DFT results

r2SCAN+U predicts that V2SiO4 [C2/m, monoclinic] has a crystal density of 4.68 g/cm3.